ordered In0.5Al0.5As (#156), (11-20) facet, 12.4 Å thick
functional: GGA-PBEsol
surface energy: 0.56 J/m²